First-principles data

| Formula | Symmetry | System | Theory | Remark | Result |
|---|---|---|---|---|---|
| ordered In<sub>0.5</sub>Ga<sub>0.5</sub>Te | I222, no. 23 | - | DFT (r2SCAN) | - | density 5.890 g/cm3; average nearest-neighbour interatomic distance 2.886 angstrom; a-axis length 6.990 angstrom; unit-cell edge length b 8.369 angstrom; lattice parameter c 8.477 angstrom; mean Te-site bond distance (CN = 2) 2.741 angstrom |
| PbHfO3 | Pm-3m | on the lattice of PbTiO3 | DFT (PBE) | doubtful | lowest Γ-point phonon frequency excluding acoustic modes (imaginary reported as negative) -133.5 cm^-1 |
| Ti4C3N | R-3m | -1% biaxial strain in the (0001) plane | DFT (PBE) | - | cell volume per atom 10 A^3/atom |
| ordered Sn<sub>0.5</sub>Si<sub>0.5</sub>C | P3m1, no. 156 | on the lattice of PbSiC2 | DFT (PBEsol) | - | average nearest-neighbour interatomic distance 2.018 angstrom; mean Sn-site bond distance (CN = 4) 2.163 angstrom |